With LAK on r²SCAN geometries, we obtain for an In atom (bonded to 5 O; 3.66 Å from the defect) at an O vacancy (charge +2; the missing O was bonded to 1 In and 3 Zn; nearest metals Zn at 2.2 Å, In at 2.2 Å, Zn at 2.4 Å, Zn at 2.5 Å and Zn at 3.3 Å) in amorphous InGaZnO₄ (remark: such values missed their lab check, which had only other elements; a learned potential made the glass; the sign means little, as η is near 1) a ¹¹⁵In nuclear quadrupole coupling constant (C_Q) of -195 MHz.
With LAK on r²SCAN geometries, we obtain for an In atom (bonded to 5 O; to 6 O without the defect; 2.54 Å from the defect) at an O vacancy holding one H (charge +1; as H on metal; the missing O was bonded to 4 In; nearest metals In at 2.1 Å, In at 2.3 Å, In at 2.3 Å, In at 2.5 Å and Ga at 3.5 Å) in amorphous InGaZnO_x (In/Ga/Zn molar ratio 3/1/2) (remark: such values missed their lab check, which had only other elements; a learned potential made the glass) a ¹¹⁵In nuclear quadrupole coupling constant (C_Q) of 233 MHz.
Calculations on an In atom (bonded to 6 O at 2.14 to 2.36 Å) in amorphous InGaZnO_x (In/Ga/Zn molar ratio 10/1/1) (melt-quench model no. 3, without defects) with r²SCAN with semicore states (remark: such values missed their lab check, which had only other elements; a learned potential made the glass) yield a ¹¹⁵In nuclear quadrupole coupling constant (C_Q) of -180 MHz.
Calculations on an In atom (bonded to 4 O; 3.45 Å from the defect) at an O vacancy (charge +2; the missing O was bonded to 1 In, 1 Ga and 1 Zn; nearest metals In at 2.3 Å, Zn at 2.5 Å, Ga at 2.7 Å, In at 3.4 Å and In at 3.5 Å) in amorphous In-Ga-Zn oxide (In:Ga:Zn = 1:1:4) with LAK on r²SCAN geometries (remark: such values missed their lab check, which had only other elements; a learned potential made the glass) yield a ¹¹⁵In nuclear quadrupole coupling constant (C_Q) of 280 MHz.
With HSE06 on r²SCAN geometries, we obtain for an In atom (bonded to 5 O at 2.08 to 2.18 Å) in amorphous In-Ga-Zn oxide (In:Ga:Zn = 1:2:1) (defect-free, quenched sample 3) (remark: such values missed their lab check, which had only other elements; a learned potential made the glass) a ¹¹⁵In nuclear quadrupole coupling constant (C_Q) of 303 MHz.
Calculations on an In atom (bonded to 5 O; 2.62 Å from the defect) at an O vacancy (charge +2; the missing O was bonded to 4 In; nearest metals In at 2.1 Å, In at 2.5 Å, In at 2.6 Å, In at 2.7 Å and Zn at 3.6 Å) in amorphous InGaZnO_x (In/Ga/Zn molar ratio 2/1/1) with r²SCAN (remark: such values missed their lab check, which had only other elements; a learned potential made the glass) yield a ¹¹⁵In nuclear quadrupole coupling constant (C_Q) of -196 MHz and a quadrupolar asymmetry parameter η_Q of 0.06.
With HSE06 on r²SCAN geometries, we obtain for an In atom (neighbours O at 2.07, 2.19, 2.25, 2.26 and 2.59 Å; H at 1.84 Å; nearest metal In at 3.23 Å; 1.84 Å from the defect) at an O vacancy holding two H (charge 0; as two H on metals; the missing O was bonded to 4 In; nearest metals In at 2.0 Å, In at 2.1 Å, In at 2.9 Å, In at 3.2 Å and In at 3.6 Å) in amorphous In2O3 (remark: such values missed their lab check, which had only other elements; a learned potential made the glass; the structure isn't a minimum in HSE06) a ¹¹⁵In nuclear quadrupole coupling constant (C_Q) of 349 MHz and a quadrupolar asymmetry parameter η_Q of 0.34.
Calculations on an In atom (bonded to 5 O; to 6 O without the defect; 2.51 Å from the defect) at an O vacancy holding one H (charge +1; as H on metal; the missing O was bonded to 3 In; nearest metals In at 2.0 Å, In at 2.5 Å, Zn at 2.8 Å, In at 2.9 Å and In at 3.3 Å) in amorphous InGaZnO_x (In/Ga/Zn molar ratio 4/2/3) with r²SCAN (remark: such values missed their lab check, which had only other elements; a learned potential made the glass) yield a ¹¹⁵In nuclear quadrupole coupling constant (C_Q) of 287 MHz and a quadrupolar asymmetry parameter η_Q of 0.38.
Calculations on an In atom (bonded to 5 O and 1 H; to 6 O without the defect; 1.99 Å from the defect) at an O vacancy holding one H (charge +1; as H on metal; the missing O was bonded to 2 In and 2 Ga; nearest metals Ga at 2.0 Å, In at 2.1 Å, Ga at 2.3 Å, In at 2.7 Å and Ga at 3.3 Å) in amorphous In-Ga oxide (In:Ga = 3:1) with r²SCAN (remark: such values missed their lab check, which had only other elements; a learned potential made the glass) yield a ¹¹⁵In nuclear quadrupole coupling constant (C_Q) of -170 MHz and a quadrupolar asymmetry parameter η_Q of 0.29.
With r²SCAN with semicore states, we obtain for an In atom (bonded to 6 O at 2.16 to 2.38 Å) in amorphous indium-zinc oxide (1:1 In:Zn) (melt-quench model no. 3, without defects) (remark: such values missed their lab check, which had only other elements; a learned potential made the glass) a ¹¹⁵In nuclear quadrupole coupling constant (C_Q) of -168 MHz.
Calculations on an In atom (bonded to 4 O; to 5 O without the defect; 2.16 Å from the defect) at an O vacancy (charge 0; the missing O was bonded to 2 In and 1 Zn; nearest metals In at 1.3 Å, In at 2.2 Å, Zn at 2.8 Å, Ga at 3.2 Å and In at 3.5 Å) in amorphous In-Ga-Zn oxide (In:Ga:Zn = 3:1:1) with LAK on r²SCAN geometries (remark: such values missed their lab check, which had only other elements; a learned potential made the glass; includes a lasting rearrangement of the glass; the sign means little, as η is near 1) yield a ¹¹⁵In nuclear quadrupole coupling constant (C_Q) of -266 MHz.
Calculations on an In atom (bonded to 5 O; 3.84 Å from the defect) at an O vacancy holding two H (charge +2; as one H on metal and a hydroxyl; the missing O was bonded to 2 In and 2 Zn; nearest metals In at 2.2 Å, In at 2.6 Å, Zn at 2.7 Å, Zn at 3.0 Å and In at 3.8 Å) in amorphous In-Ga-Zn oxide (In:Ga:Zn = 2:1:2) with HSE06 on r²SCAN geometries (remark: such values missed their lab check, which had only other elements; a learned potential made the glass; the structure isn't a minimum in HSE06) yield a ¹¹⁵In nuclear quadrupole coupling constant (C_Q) of 124 MHz.
With r²SCAN, we obtain for an In atom (bonded to 6 O; to 5 O without the defect; 3.82 Å from the defect) at interstitial H (charge -1; as H on metal; nearest metals Zn at 1.5 Å, In at 2.0 Å, In at 3.3 Å, Zn at 3.6 Å and In at 3.7 Å) in amorphous In-Ga-Zn oxide (In:Ga:Zn = 1:1:2) (remark: such values missed their lab check, which had only other elements; a learned potential made the glass; usually not the lowest form at this charge; includes a lasting rearrangement of the glass) a ¹¹⁵In nuclear quadrupole coupling constant (C_Q) of -270 MHz and a quadrupolar asymmetry parameter η_Q of 0.45.
With LAK on r²SCAN geometries, we obtain for an In atom (with a share of the trapped electrons; neighbours O at 2.10, 2.12 and 2.15 Å; nearest metal Zn at 2.91 Å; 3.0 Å from the defect) at interstitial H (charge -1; as a hydroxyl; nearest metals In at 2.5 Å, In at 2.6 Å, Zn at 2.6 Å, Zn at 2.7 Å and In at 2.9 Å) in amorphous InGaZnO_x (In/Ga/Zn molar ratio 5/1/6) (remark: such values missed their lab check, which had only other elements; a learned potential made the glass; it may ionize in a larger cell; metals trap two of the electrons, and in HSE06 such forms are almost never as stable as charge +1; includes a lasting rearrangement of the glass) a ¹¹⁵In nuclear quadrupole coupling constant (C_Q) of 311 MHz and a quadrupolar asymmetry parameter η_Q of 0.38.
With HSE06 on r²SCAN geometries, we obtain for an In atom (neighbours O at 2.10, 2.14, 2.18, 2.21 and 2.23 Å; H at 2.05 Å; nearest metal In at 3.21 Å; 2.05 Å from the defect) at an O vacancy holding two H (charge +2; as one H on metal and a hydroxyl; the missing O was bonded to 3 In and 1 Ga; nearest metals In at 2.2 Å, In at 2.2 Å, In at 2.3 Å, Ga at 2.4 Å and In at 3.1 Å) in amorphous In-Ga-Zn oxide (In:Ga:Zn = 4:1:1) (remark: such values missed their lab check, which had only other elements; a learned potential made the glass) a ¹¹⁵In nuclear quadrupole coupling constant (C_Q) of -117 MHz and a quadrupolar asymmetry parameter η_Q of 0.76.
With r²SCAN, we obtain for an In atom (bonded to 6 O at 2.04 to 2.32 Å) in amorphous indium-gallium oxide (1:5 In:Ga) (melt-quench model no. 2, without defects) (remark: such values missed their lab check, which had only other elements; a learned potential made the glass) a ¹¹⁵In nuclear quadrupole coupling constant (C_Q) of 201 MHz and a quadrupolar asymmetry parameter η_Q of 0.23.
Calculations on an In atom (bonded to 5 O; to 6 O without the defect; 2.69 Å from the defect) at an O vacancy holding one H (charge +1; as H on metal; the missing O was bonded to 3 In and 1 Zn; nearest metals Zn at 2.0 Å, In at 2.1 Å, In at 2.2 Å, In at 2.7 Å and Zn at 2.8 Å) in amorphous indium-zinc oxide (1:3 In:Zn) with r²SCAN (remark: such values missed their lab check, which had only other elements; a learned potential made the glass) yield a ¹¹⁵In nuclear quadrupole coupling constant (C_Q) of 160 MHz and a quadrupolar asymmetry parameter η_Q of 0.29.
With HSE06 on r²SCAN geometries, we obtain for an In atom (bonded to 6 O; 3.49 Å from the defect) at an O vacancy holding two H (charge 0; as two H on metals; the missing O was bonded to 4 In; nearest metals In at 2.1 Å, In at 2.2 Å, In at 2.6 Å, In at 2.6 Å and In at 3.5 Å) in amorphous In-Ga oxide (In:Ga = 2:1) (remark: such values missed their lab check, which had only other elements; a learned potential made the glass) a ¹¹⁵In nuclear quadrupole coupling constant (C_Q) of -91 MHz.
With LAK on r²SCAN geometries, we obtain for an In atom (bonded to 5 O; 2.65 Å from the defect) at an O vacancy holding two H (charge +2; as one H on metal and a hydroxyl; the missing O was bonded to 2 In, 1 Ga and 1 Zn; nearest metals Ga at 1.7 Å, In at 2.2 Å, Zn at 2.6 Å, In at 2.7 Å and Ga at 3.7 Å) in amorphous InGaZnO_x (In/Ga/Zn molar ratio 1/3/2) (remark: such values missed their lab check, which had only other elements; a learned potential made the glass) a ¹¹⁵In nuclear quadrupole coupling constant (C_Q) of -422 MHz.